Relaxed structures from a DFT study of the etch step (*Si)3Si(CH3) + HCl(g) → (*Si)3SiCl + CH4(g) (HCl replacing CH3) on Si(111), with one CH3 on each top Si atom

They can include metastable forms, forms that only their symmetry keeps from distorting, and reference structures, such as a clean host or a free molecule. Many lattices were held, and may come from another functional. Learned potentials proposed many of the starting structures, and made any amorphous part.

A slab (9 C, 1 Cl, 37 H and 54 Si atoms), relaxed in r2SCAN+rVV10 with the first 27 atoms held:
101
Lattice="11.531 0 0 -5.7655 9.9861 0 0 0 27.5" pbc="T T F"
H 1.919 1.111 6
H 5.762 1.111 6
H 9.606 1.111 6
H -0.003 4.44 6
H 3.841 4.44 6
H 7.684 4.44 6
H -1.925 7.769 6
H 1.919 7.769 6
H 5.762 7.769 6
Si 1.922 1.11 7.495
Si 5.765 1.11 7.495
Si 9.609 1.11 7.495
Si 0 4.438 7.495
Si 3.844 4.438 7.495
Si 7.687 4.438 7.495
Si -1.922 7.767 7.495
Si 1.922 7.767 7.495
Si 5.766 7.767 7.495
Si 0 0 8.28
Si 3.844 0 8.28
Si 7.687 0 8.28
Si -1.922 3.329 8.28
Si 1.922 3.329 8.28
Si 5.766 3.329 8.28
Si -3.844 6.657 8.28
Si 0 6.657 8.28
Si 3.844 6.657 8.28
Si 0 0 10.627
Si 7.687 -0.001 10.628
Si 1.921 3.328 10.628
Si 5.766 3.327 10.627
Si 9.608 3.328 10.628
Si -3.842 6.656 10.627
Si -0.002 6.658 10.627
Si 3.844 6.657 10.628
Si -1.922 9.984 10.627
Si 0 2.218 11.412
Si 3.844 2.216 11.409
Si 7.687 2.217 11.413
Si -1.921 5.545 11.414
Si 1.921 5.547 11.408
Si 5.767 5.546 11.409
Si -3.843 8.875 11.411
Si 0.001 8.876 11.413
Si 3.845 8.876 11.411
Si -0.001 2.215 13.76
Si 3.843 2.212 13.756
Si 7.687 2.215 13.761
Si -1.92 5.544 13.763
Si 1.917 5.547 13.755
Si 5.773 5.548 13.756
Si -3.842 8.874 13.759
Si -0.001 8.875 13.762
Si 3.844 8.874 13.759
Si 3.846 4.438 14.522
Si 1.922 7.764 14.549
Si 5.767 7.766 14.548
Si 1.921 1.105 14.55
Si 5.766 1.106 14.555
Si 9.609 1.105 14.552
Si 0.002 4.432 14.554
Si 7.691 4.432 14.552
Si -1.921 7.763 14.552
C 3.845 4.421 16.433
C 1.92 1.1 16.454
C 5.765 1.108 16.461
C 9.609 1.104 16.457
C 0.008 4.432 16.461
C 7.692 4.432 16.457
C -1.92 7.761 16.457
C 1.924 7.761 16.454
C 5.766 7.757 16.454
H 2.536 0.288 16.848
H 10.215 0.283 16.849
H 0.908 0.973 16.846
H 8.595 0.99 16.849
H 4.462 3.589 16.787
H 8.299 3.612 16.848
H 2.822 4.291 16.799
H 4.246 5.351 16.845
H 8.098 5.368 16.849
H -1.311 6.941 16.847
H 2.533 6.941 16.845
H 6.372 6.934 16.842
H 0.912 7.643 16.847
H 4.752 7.642 16.844
H 2.331 8.696 16.847
H 6.365 0.283 16.854
H 4.751 1.001 16.857
H 2.314 2.037 16.853
H 6.182 2.039 16.855
H 10.017 2.039 16.85
H 0.595 3.598 16.855
H -1.007 4.339 16.855
H 6.679 4.315 16.852
H 0.435 5.359 16.852
H -2.933 7.643 16.85
H -1.514 8.696 16.85
H 6.174 8.69 16.852
H 3.549 3.582 18.643
Cl 3.257 2.889 19.684

A slab (9 C, 1 Cl, 37 H and 54 Si atoms), relaxed in r2SCAN+rVV10 with the first 27 atoms held:
101
Lattice="11.531 0 0 -5.7655 9.9861 0 0 0 27.5" pbc="T T F"
H 1.919 1.111 6
H 5.762 1.111 6
H 9.606 1.111 6
H -0.003 4.44 6
H 3.841 4.44 6
H 7.684 4.44 6
H -1.925 7.769 6
H 1.919 7.769 6
H 5.762 7.769 6
Si 1.922 1.11 7.495
Si 5.765 1.11 7.495
Si 9.609 1.11 7.495
Si 0 4.438 7.495
Si 3.844 4.438 7.495
Si 7.687 4.438 7.495
Si -1.922 7.767 7.495
Si 1.922 7.767 7.495
Si 5.766 7.767 7.495
Si 0 0 8.28
Si 3.844 0 8.28
Si 7.687 0 8.28
Si -1.922 3.329 8.28
Si 1.922 3.329 8.28
Si 5.766 3.329 8.28
Si -3.844 6.657 8.28
Si 0 6.657 8.28
Si 3.844 6.657 8.28
Si -0.001 0.001 10.626
Si 3.843 0.002 10.627
Si 7.686 0.002 10.627
Si -1.923 3.33 10.628
Si 1.921 3.33 10.627
Si 5.765 3.33 10.628
Si -3.844 6.659 10.627
Si -0.001 6.659 10.628
Si 3.843 6.659 10.627
Si 0 2.22 11.411
Si 3.844 2.22 11.411
Si 7.687 2.22 11.412
Si -1.922 5.548 11.412
Si 1.922 5.549 11.411
Si 5.766 5.549 11.41
Si -3.844 8.878 11.41
Si 0 8.879 11.412
Si 3.843 8.878 11.41
Si -0.001 2.22 13.759
Si 3.842 2.221 13.759
Si 7.686 2.221 13.761
Si -1.922 5.549 13.761
Si 1.921 5.549 13.758
Si 5.766 5.55 13.758
Si -3.844 8.878 13.757
Si -0.001 8.881 13.761
Si 3.843 8.878 13.758
Si 1.921 1.11 14.549
Si 9.609 1.111 14.548
Si 3.844 4.441 14.544
Si 7.687 4.44 14.55
Si -1.922 7.769 14.547
Si 1.921 7.769 14.547
Si 5.766 7.769 14.546
Si 5.764 1.113 14.553
Si 0.001 4.439 14.55
C 3.849 4.443 16.449
C 1.919 1.113 16.454
C 5.764 1.116 16.459
C 9.609 1.113 16.455
C 0.004 4.441 16.457
C 7.688 4.443 16.456
C -1.922 7.775 16.453
C 1.922 7.772 16.453
C 5.766 7.772 16.453
H 2.528 0.294 16.848
H 10.211 0.289 16.847
H 0.905 0.996 16.844
H 8.595 1.005 16.846
H 2.324 2.048 16.847
H 10.023 2.047 16.844
H 0.611 3.621 16.85
H 4.459 3.622 16.835
H 8.294 3.623 16.848
H -1.009 4.329 16.85
H 2.836 4.322 16.844
H 6.675 4.331 16.849
H 0.414 5.377 16.846
H 4.255 5.379 16.841
H 8.098 5.379 16.845
H 2.526 6.949 16.847
H 6.371 6.95 16.845
H -1.316 6.956 16.848
H -2.937 7.661 16.845
H 0.908 7.661 16.845
H 4.752 7.661 16.845
H -1.515 8.712 16.841
H 2.333 8.707 16.843
H 6.177 8.707 16.841
H 6.361 0.288 16.851
H 4.75 1.016 16.854
H 6.184 2.047 16.85
Cl 3.381 2.928 19.619
H 3.007 2.053 20.473

A slab (9 C, 1 Cl, 37 H and 54 Si atoms), relaxed in r2SCAN+rVV10 with the first 27 atoms held:
101
Lattice="11.531 0 0 -5.7655 9.9861 0 0 0 27.5" pbc="T T F"
H 1.919 1.111 6
H 5.762 1.111 6
H 9.606 1.111 6
H -0.003 4.44 6
H 3.841 4.44 6
H 7.684 4.44 6
H -1.925 7.769 6
H 1.919 7.769 6
H 5.762 7.769 6
Si 1.922 1.11 7.495
Si 5.765 1.11 7.495
Si 9.609 1.11 7.495
Si 0 4.438 7.495
Si 3.844 4.438 7.495
Si 7.687 4.438 7.495
Si -1.922 7.767 7.495
Si 1.922 7.767 7.495
Si 5.766 7.767 7.495
Si 0 0 8.28
Si 3.844 0 8.28
Si 7.687 0 8.28
Si -1.922 3.329 8.28
Si 1.922 3.329 8.28
Si 5.766 3.329 8.28
Si -3.844 6.657 8.28
Si 0 6.657 8.28
Si 3.844 6.657 8.28
Si -0.001 0.002 10.626
Si 3.843 0.002 10.627
Si 7.686 0.002 10.627
Si -1.923 3.33 10.628
Si 1.92 3.33 10.627
Si 5.764 3.331 10.628
Si -3.845 6.659 10.628
Si -0.001 6.657 10.628
Si 3.843 6.659 10.628
Si -0.001 2.22 11.412
Si 3.843 2.221 11.411
Si 7.687 2.221 11.411
Si -1.924 5.548 11.412
Si 1.922 5.548 11.411
Si 5.765 5.549 11.412
Si -3.845 8.878 11.412
Si -0.001 8.877 11.409
Si 3.843 8.879 11.41
Si -0.002 2.221 13.761
Si 3.841 2.223 13.759
Si 7.685 2.222 13.759
Si -1.927 5.549 13.761
Si 1.919 5.55 13.759
Si 5.763 5.55 13.76
Si -3.846 8.88 13.76
Si -0.003 8.878 13.757
Si 3.842 8.879 13.759
Si 5.763 1.11 14.543
Si -0.003 4.441 14.548
Si -1.924 7.769 14.548
Si 1.92 7.77 14.546
Si 5.764 7.77 14.548
Si 1.921 1.113 14.552
Si 9.607 1.112 14.55
Si 3.841 4.442 14.55
Si 7.683 4.44 14.554
C 5.771 1.122 16.448
C 1.924 1.118 16.458
C 9.608 1.115 16.456
C -0.002 4.446 16.454
C 3.84 4.446 16.455
C 7.682 4.446 16.46
C -1.923 7.777 16.454
C 1.919 7.775 16.452
C 5.762 7.772 16.455
H 6.366 0.296 16.847
H 10.209 0.291 16.849
H 4.758 1.033 16.85
H 8.594 1.009 16.85
H 10.023 2.049 16.845
H 2.341 2.051 16.846
H 6.199 2.056 16.819
H 0.604 3.625 16.848
H -1.016 4.334 16.847
H 2.826 4.336 16.848
H 0.408 5.382 16.842
H 4.252 5.381 16.845
H 8.091 5.383 16.847
H -1.319 6.955 16.849
H 2.522 6.952 16.846
H 6.365 6.951 16.849
H -2.937 7.668 16.846
H 0.905 7.667 16.844
H 4.746 7.661 16.844
H -1.511 8.713 16.84
H 2.332 8.71 16.841
H 6.171 8.708 16.845
H 2.525 0.293 16.851
H 0.91 1.013 16.852
H 4.443 3.626 16.853
H 8.286 3.627 16.858
H 6.668 4.335 16.855
Cl 5.637 2.749 19.567
H 5.406 3.55 20.537

A slab (8 C, 1 Cl, 33 H and 54 Si atoms), relaxed in r2SCAN+rVV10 with the first 27 atoms held:
96
Lattice="11.531 0 0 -5.7655 9.9861 0 0 0 27.5" pbc="T T F"
H 1.919 1.111 6
H 5.762 1.111 6
H 9.606 1.111 6
H -0.003 4.44 6
H 3.841 4.44 6
H 7.684 4.44 6
H -1.925 7.769 6
H 1.919 7.769 6
H 5.762 7.769 6
Si 1.922 1.11 7.495
Si 5.765 1.11 7.495
Si 9.609 1.11 7.495
Si 0 4.438 7.495
Si 3.844 4.438 7.495
Si 7.687 4.438 7.495
Si -1.922 7.767 7.495
Si 1.922 7.767 7.495
Si 5.766 7.767 7.495
Si 0 0 8.28
Si 3.844 0 8.28
Si 7.687 0 8.28
Si -1.922 3.329 8.28
Si 1.922 3.329 8.28
Si 5.766 3.329 8.28
Si -3.844 6.657 8.28
Si 0 6.657 8.28
Si 3.844 6.657 8.28
Si 0.001 0 10.627
Si 7.687 0 10.628
Si -1.922 3.329 10.628
Si 1.919 3.328 10.627
Si 5.768 3.326 10.627
Si -3.84 6.658 10.627
Si -0.004 6.661 10.627
Si 3.845 6.66 10.627
Si -1.923 9.983 10.627
Si -0.001 2.218 11.413
Si 3.843 2.217 11.405
Si 7.689 2.218 11.414
Si -1.921 5.546 11.416
Si 5.768 5.547 11.405
Si 1.921 5.55 11.402
Si -3.845 8.876 11.415
Si 0.001 8.879 11.415
Si 3.845 8.878 11.413
Si 0 2.216 13.762
Si 3.845 2.191 13.755
Si 7.689 2.217 13.763
Si -1.921 5.546 13.765
Si 1.9 5.56 13.751
Si 5.79 5.559 13.754
Si -3.844 8.875 13.764
Si 0 8.877 13.765
Si 3.844 8.874 13.761
Si 3.844 4.437 14.442
Si 1.916 1.106 14.561
Si 5.772 1.108 14.561
Si 9.611 1.106 14.553
Si 0 4.432 14.558
Si 7.695 4.431 14.562
Si -1.922 7.766 14.555
Si 1.924 7.772 14.559
Si 5.764 7.769 14.559
C 1.915 1.105 16.464
C 5.743 1.134 16.461
C 9.612 1.11 16.458
C 7.698 4.435 16.465
C 0.043 4.45 16.457
C 5.76 7.731 16.459
C -1.92 7.768 16.459
C 1.924 7.778 16.462
Cl 3.845 4.439 16.571
H 4.734 0.943 16.835
H 10.049 2.033 16.846
H 6.049 2.113 16.838
H 0.738 3.697 16.835
H 0.385 5.421 16.825
H 6.431 6.953 16.83
H 4.761 7.503 16.838
H -1.493 8.696 16.849
H 2.356 8.707 16.845
H 2.501 0.269 16.856
H 10.192 0.272 16.852
H 6.41 0.375 16.879
H 0.897 1.011 16.85
H 8.595 1.029 16.85
H 2.343 2.032 16.852
H 8.289 3.602 16.853
H -0.946 4.255 16.88
H 6.681 4.343 16.854
H 8.129 5.362 16.853
H -1.33 6.936 16.851
H 2.511 6.943 16.852
H -2.936 7.674 16.852
H 0.908 7.693 16.855
H 6.083 8.687 16.877

A slab (8 C, 1 Cl, 33 H and 54 Si atoms), relaxed in r2SCAN+rVV10 with the first 27 atoms held:
96
Lattice="11.531 0 0 -5.7655 9.9861 0 0 0 27.5" pbc="T T F"
H 1.919 1.111 6
H 5.762 1.111 6
H 9.606 1.111 6
H -0.003 4.44 6
H 3.841 4.44 6
H 7.684 4.44 6
H -1.925 7.769 6
H 1.919 7.769 6
H 5.762 7.769 6
Si 1.922 1.11 7.495
Si 5.765 1.11 7.495
Si 9.609 1.11 7.495
Si 0 4.438 7.495
Si 3.844 4.438 7.495
Si 7.687 4.438 7.495
Si -1.922 7.767 7.495
Si 1.922 7.767 7.495
Si 5.766 7.767 7.495
Si 0 0 8.28
Si 3.844 0 8.28
Si 7.687 0 8.28
Si -1.922 3.329 8.28
Si 1.922 3.329 8.28
Si 5.766 3.329 8.28
Si -3.844 6.657 8.28
Si 0 6.657 8.28
Si 3.844 6.657 8.28
Si 0.001 0 10.627
Si 7.687 -0.001 10.628
Si -1.922 3.328 10.628
Si 1.919 3.329 10.626
Si 5.768 3.326 10.627
Si -3.84 6.658 10.627
Si -0.005 6.661 10.627
Si 3.845 6.66 10.627
Si -1.923 9.983 10.627
Si 0 2.218 11.413
Si 3.842 2.218 11.403
Si 7.69 2.217 11.414
Si -1.921 5.545 11.415
Si 5.768 5.547 11.404
Si 1.92 5.551 11.402
Si -3.845 8.876 11.415
Si 0 8.879 11.416
Si 3.845 8.877 11.413
Si 0 2.217 13.761
Si 3.843 2.191 13.751
Si 7.689 2.218 13.763
Si -1.92 5.546 13.764
Si 1.9 5.559 13.751
Si 5.79 5.559 13.754
Si -3.844 8.873 13.765
Si 0.001 8.876 13.765
Si 3.845 8.875 13.762
Si 3.845 4.436 14.439
Si 1.916 1.104 14.56
Si 5.771 1.109 14.556
Si 9.611 1.107 14.553
Si 0 4.432 14.559
Si 7.696 4.432 14.561
Si -1.92 7.765 14.556
Si 1.925 7.772 14.56
Si 5.764 7.768 14.561
C 1.922 1.104 16.462
C 5.732 1.138 16.454
C 9.622 1.11 16.458
C 0.041 4.45 16.458
C 7.697 4.426 16.463
C 5.761 7.73 16.46
C -1.926 7.753 16.46
C 1.92 7.784 16.461
Cl 3.843 4.443 16.568
H 2.526 0.28 16.848
H 10.222 0.282 16.845
H 4.728 0.912 16.82
H 2.337 2.039 16.847
H 10.045 2.041 16.843
H 5.998 2.129 16.829
H 8.313 3.608 16.845
H 0.728 3.689 16.837
H 6.683 4.297 16.849
H 0.394 5.416 16.826
H -1.324 6.927 16.846
H 6.401 6.925 16.83
H 4.755 7.544 16.842
H -2.942 7.637 16.844
H 0.905 7.668 16.85
H 2.317 8.729 16.84
H 6.423 0.405 16.878
H 0.909 0.991 16.856
H 8.611 1.01 16.86
H -0.95 4.266 16.88
H 8.096 5.362 16.862
H 2.532 6.971 16.86
H -1.517 8.683 16.863
H 6.124 8.672 16.878

A slab (9 C, 1 Cl, 37 H and 54 Si atoms), relaxed in r2SCAN+rVV10 with the first 27 atoms held:
101
Lattice="11.531 0 0 -5.7655 9.9861 0 0 0 27.5" pbc="T T F"
H 1.919 1.111 6
H 5.762 1.111 6
H 9.606 1.111 6
H -0.003 4.44 6
H 3.841 4.44 6
H 7.684 4.44 6
H -1.925 7.769 6
H 1.919 7.769 6
H 5.762 7.769 6
Si 1.922 1.11 7.495
Si 5.765 1.11 7.495
Si 9.609 1.11 7.495
Si 0 4.438 7.495
Si 3.844 4.438 7.495
Si 7.687 4.438 7.495
Si -1.922 7.767 7.495
Si 1.922 7.767 7.495
Si 5.766 7.767 7.495
Si 0 0 8.28
Si 3.844 0 8.28
Si 7.687 0 8.28
Si -1.922 3.329 8.28
Si 1.922 3.329 8.28
Si 5.766 3.329 8.28
Si -3.844 6.657 8.28
Si 0 6.657 8.28
Si 3.844 6.657 8.28
Si -0.001 0.001 10.627
Si 7.687 0 10.628
Si -1.922 3.329 10.628
Si 1.921 3.329 10.627
Si 5.765 3.328 10.628
Si -3.843 6.657 10.627
Si -0.002 6.658 10.627
Si 3.843 6.658 10.627
Si -1.923 9.984 10.627
Si 0 2.219 11.412
Si 3.843 2.217 11.408
Si 7.688 2.219 11.412
Si -1.922 5.547 11.414
Si 1.921 5.548 11.409
Si 5.766 5.547 11.409
Si -3.845 8.875 11.413
Si -0.001 8.877 11.411
Si 3.844 8.877 11.412
Si -0.001 2.219 13.761
Si 3.843 2.209 13.755
Si 7.687 2.217 13.761
Si -1.921 5.546 13.763
Si 1.918 5.549 13.756
Si 5.771 5.549 13.757
Si -3.845 8.873 13.762
Si -0.002 8.874 13.759
Si 3.842 8.876 13.761
Si 5.766 1.106 14.55
Si 3.845 4.434 14.521
Si 1.921 7.767 14.55
Si 1.919 1.107 14.55
Si 9.61 1.108 14.553
Si 0.001 4.436 14.556
Si 7.689 4.436 14.552
Si -1.922 7.765 14.552
Si 5.762 7.766 14.553
C 3.823 4.438 16.431
C 1.918 1.1 16.456
C 5.763 1.113 16.455
C 9.611 1.112 16.458
C 0.004 4.438 16.462
C 7.687 4.44 16.459
C -1.921 7.766 16.457
C 1.916 7.776 16.454
C 5.759 7.758 16.46
H 2.522 0.276 16.845
H 0.903 0.985 16.844
H 4.748 0.999 16.846
H 10.03 2.044 16.847
H 6.169 2.051 16.842
H 4.445 3.637 16.841
H 2.795 4.292 16.777
H 4.195 5.396 16.807
H 8.1 5.373 16.849
H -1.316 6.944 16.85
H 0.903 7.66 16.847
H -1.51 8.7 16.848
H 2.321 8.714 16.843
H 6.369 0.296 16.853
H 10.208 0.286 16.853
H 8.596 1.009 16.852
H 2.326 2.032 16.857
H 0.592 3.606 16.858
H 8.287 3.616 16.853
H -1.012 4.342 16.854
H 6.672 4.332 16.85
H 0.428 5.365 16.858
H 6.347 6.923 16.85
H 2.522 6.962 16.858
H -2.935 7.655 16.851
H 4.742 7.666 16.851
H 6.186 8.683 16.857
H 3.192 4.995 18.678
Cl 2.66 5.48 19.741

A slab (9 C, 1 Cl, 37 H and 54 Si atoms), relaxed in r2SCAN+rVV10 with the first 27 atoms held:
101
Lattice="11.531 0 0 -5.7655 9.9861 0 0 0 27.5" pbc="T T F"
H 1.919 1.111 6
H 5.762 1.111 6
H 9.606 1.111 6
H -0.003 4.44 6
H 3.841 4.44 6
H 7.684 4.44 6
H -1.925 7.769 6
H 1.919 7.769 6
H 5.762 7.769 6
Si 1.922 1.11 7.495
Si 5.765 1.11 7.495
Si 9.609 1.11 7.495
Si 0 4.438 7.495
Si 3.844 4.438 7.495
Si 7.687 4.438 7.495
Si -1.922 7.767 7.495
Si 1.922 7.767 7.495
Si 5.766 7.767 7.495
Si 0 0 8.28
Si 3.844 0 8.28
Si 7.687 0 8.28
Si -1.922 3.329 8.28
Si 1.922 3.329 8.28
Si 5.766 3.329 8.28
Si -3.844 6.657 8.28
Si 0 6.657 8.28
Si 3.844 6.657 8.28
Si 7.686 0 10.627
Si 11.528 0 10.625
Si -1.923 3.333 10.626
Si 1.915 3.328 10.63
Si 5.77 3.325 10.628
Si -3.836 6.67 10.625
Si -0.002 6.661 10.628
Si 3.842 6.663 10.631
Si -1.927 9.971 10.624
Si -0.006 2.217 11.411
Si 3.841 2.21 11.389
Si 7.692 2.218 11.415
Si 1.925 5.547 11.422
Si -1.922 5.552 11.408
Si 5.772 5.551 11.395
Si -3.852 8.882 11.431
Si 0 8.879 11.413
Si 3.844 8.881 11.418
Si 3.84 2.147 13.744
Si -1.927 5.563 13.748
Si -0.015 2.227 13.753
Si 7.693 2.217 13.762
Si 1.844 5.59 13.795
Si 5.819 5.588 13.753
Si -3.849 8.885 13.787
Si -0.005 8.87 13.756
Si 3.831 8.882 13.764
Si 3.838 4.434 14.214
Si 1.89 1.122 14.58
Si 5.789 1.096 14.565
Si 9.611 1.109 14.568
Si -0.044 4.425 14.585
Si 7.711 4.429 14.567
Si -1.925 7.773 14.571
Si 1.919 7.804 14.604
Si 5.748 7.79 14.582
H 5.062 3.684 16.005
H 3.367 4.55 16.164
C 5.799 1.083 16.465
C 9.625 1.112 16.467
C 1.897 1.166 16.475
C -0.071 4.428 16.464
C 7.816 4.44 16.464
C 5.74 7.709 16.476
C -1.915 7.783 16.468
C 1.899 7.854 16.484
C 4.332 4.209 16.629
H 6.352 0.216 16.832
H 8.454 3.618 16.797
H -1.091 4.354 16.845
H 8.264 5.37 16.821
H 6.439 6.948 16.83
H -1.534 8.734 16.845
H 10.179 0.253 16.854
H 2.591 0.428 16.886
H 0.901 0.935 16.862
H 4.786 1.033 16.872
H 8.612 1.056 16.871
H 6.274 1.978 16.873
H 10.098 2.017 16.856
H 2.172 2.151 16.862
H 0.508 3.599 16.876
H 0.402 5.316 16.895
H -1.281 6.989 16.871
H 4.748 7.457 16.864
H -2.924 7.65 16.866
H 0.872 7.874 16.86
H 2.408 8.749 16.853
H 6.043 8.663 16.916
H 6.852 4.324 16.957
H 2.359 6.974 16.964
H 4.747 5.109 17.074
H 3.947 3.548 17.408
Cl 2.326 5.264 18.576

A slab (9 C, 1 Cl, 37 H and 54 Si atoms), relaxed in r2SCAN+rVV10 with the first 27 atoms held:
101
Lattice="11.531 0 0 -5.7655 9.9861 0 0 0 27.5" pbc="T T F"
H 1.919 1.111 6
H 5.762 1.111 6
H 9.606 1.111 6
H -0.003 4.44 6
H 3.841 4.44 6
H 7.684 4.44 6
H -1.925 7.769 6
H 1.919 7.769 6
H 5.762 7.769 6
Si 1.922 1.11 7.495
Si 5.765 1.11 7.495
Si 9.609 1.11 7.495
Si 0 4.438 7.495
Si 3.844 4.438 7.495
Si 7.687 4.438 7.495
Si -1.922 7.767 7.495
Si 1.922 7.767 7.495
Si 5.766 7.767 7.495
Si 0 0 8.28
Si 3.844 0 8.28
Si 7.687 0 8.28
Si -1.922 3.329 8.28
Si 1.922 3.329 8.28
Si 5.766 3.329 8.28
Si -3.844 6.657 8.28
Si 0 6.657 8.28
Si 3.844 6.657 8.28
Si -0.001 0.001 10.627
Si 7.687 0 10.628
Si -1.922 3.329 10.628
Si 1.921 3.329 10.627
Si 5.765 3.328 10.628
Si -3.843 6.657 10.627
Si -0.001 6.658 10.627
Si 3.843 6.658 10.627
Si -1.923 9.985 10.627
Si 0 2.219 11.412
Si 3.843 2.217 11.408
Si 7.688 2.219 11.412
Si -1.921 5.547 11.413
Si 1.921 5.548 11.409
Si 5.767 5.548 11.409
Si -3.845 8.876 11.412
Si 0 8.877 11.412
Si 3.844 8.877 11.411
Si -0.002 2.22 13.761
Si 3.844 2.211 13.756
Si 7.687 2.218 13.76
Si -1.92 5.547 13.762
Si 1.918 5.549 13.756
Si 5.771 5.551 13.757
Si -3.845 8.875 13.761
Si -0.002 8.875 13.759
Si 3.842 8.877 13.76
Si 3.846 4.435 14.523
Si 1.921 7.767 14.55
Si 1.92 1.108 14.55
Si 5.767 1.107 14.55
Si 9.609 1.109 14.552
Si 0.001 4.437 14.556
Si 7.69 4.437 14.55
Si -1.922 7.766 14.552
Si 5.763 7.768 14.552
C 3.821 4.437 16.433
C 1.92 1.104 16.456
C 5.763 1.113 16.456
C 9.609 1.113 16.458
C 0.005 4.439 16.463
C 7.688 4.44 16.456
C -1.921 7.767 16.458
C 1.918 7.774 16.454
C 5.758 7.762 16.458
H 2.514 0.273 16.846
H 0.904 1.001 16.846
H 4.748 1.003 16.846
H 8.595 1 16.85
H 6.174 2.048 16.845
H 10.018 2.048 16.847
H 4.439 3.634 16.844
H 8.297 3.623 16.85
H 2.791 4.292 16.772
H 6.674 4.323 16.848
H 4.192 5.393 16.816
H 8.092 5.378 16.846
H 6.348 6.928 16.849
H 0.905 7.658 16.849
H 4.741 7.667 16.848
H -1.504 8.699 16.848
H 2.325 8.711 16.845
H 6.365 0.292 16.853
H 10.214 0.292 16.852
H 2.338 2.031 16.855
H 0.588 3.602 16.857
H -1.01 4.351 16.859
H 0.437 5.363 16.859
H -1.322 6.941 16.851
H 2.524 6.958 16.856
H -2.936 7.663 16.851
H 6.182 8.687 16.856
H 3.097 4.964 18.685
Cl 2.499 5.437 19.718

A slab (9 C, 1 Cl, 37 H and 54 Si atoms), relaxed in r2SCAN+rVV10 with the first 27 atoms held:
101
Lattice="11.531 0 0 -5.7655 9.9861 0 0 0 27.5" pbc="T T F"
H 1.919 1.111 6
H 5.762 1.111 6
H 9.606 1.111 6
H -0.003 4.44 6
H 3.841 4.44 6
H 7.684 4.44 6
H -1.925 7.769 6
H 1.919 7.769 6
H 5.762 7.769 6
Si 1.922 1.11 7.495
Si 5.765 1.11 7.495
Si 9.609 1.11 7.495
Si 0 4.438 7.495
Si 3.844 4.438 7.495
Si 7.687 4.438 7.495
Si -1.922 7.767 7.495
Si 1.922 7.767 7.495
Si 5.766 7.767 7.495
Si 0 0 8.28
Si 3.844 0 8.28
Si 7.687 0 8.28
Si -1.922 3.329 8.28
Si 1.922 3.329 8.28
Si 5.766 3.329 8.28
Si -3.844 6.657 8.28
Si 0 6.657 8.28
Si 3.844 6.657 8.28
Si 0 0 10.627
Si 7.687 0 10.628
Si -1.922 3.329 10.628
Si 1.918 3.329 10.627
Si 5.767 3.327 10.628
Si -3.841 6.659 10.627
Si -0.004 6.661 10.627
Si 3.844 6.66 10.628
Si -1.923 9.982 10.627
Si -0.001 2.219 11.414
Si 3.841 2.217 11.404
Si 7.689 2.218 11.414
Si -1.921 5.547 11.416
Si 5.768 5.547 11.405
Si 1.92 5.551 11.405
Si -3.846 8.876 11.416
Si 0.001 8.879 11.416
Si 3.845 8.878 11.414
Si -0.002 2.218 13.764
Si 3.843 2.191 13.753
Si 7.687 2.218 13.762
Si -1.922 5.547 13.766
Si 1.897 5.561 13.756
Si 5.789 5.56 13.754
Si -3.845 8.875 13.766
Si -0.001 8.875 13.765
Si 3.843 8.877 13.764
Si 3.844 4.437 14.439
Si 1.914 1.106 14.562
Si 5.77 1.107 14.558
Si 9.608 1.109 14.555
Si -0.003 4.433 14.562
Si 7.694 4.432 14.561
Si -1.923 7.766 14.558
Si 1.923 7.774 14.563
Si 5.762 7.77 14.561
C 1.914 1.108 16.464
C 5.739 1.143 16.456
C 9.608 1.111 16.461
C 7.699 4.434 16.463
C 0.031 4.451 16.461
C 5.761 7.729 16.46
C -1.919 7.772 16.463
C 1.923 7.776 16.465
Cl 3.846 4.439 16.571
H 4.729 0.961 16.832
H 2.33 2.042 16.85
H 6.049 2.124 16.823
H 8.293 3.601 16.848
H 0.716 3.69 16.843
H 0.381 5.418 16.83
H 6.424 6.941 16.827
H 4.76 7.514 16.842
H -1.485 8.698 16.848
H 2.51 0.281 16.858
H 10.188 0.272 16.853
H 6.402 0.387 16.882
H 0.897 1.003 16.85
H 8.59 1.027 16.851
H 10.044 2.034 16.852
H -0.963 4.267 16.878
H 6.685 4.337 16.856
H 8.128 5.36 16.853
H -1.333 6.937 16.856
H 2.504 6.936 16.854
H -2.935 7.686 16.857
H 0.906 7.697 16.857
H 2.361 8.7 16.851
H 6.098 8.681 16.879
H 5.508 3.357 18.986
H 7.137 2.678 19.213
C 6.275 3.112 19.72
H 6.581 4.018 20.243
H 5.876 2.394 20.436
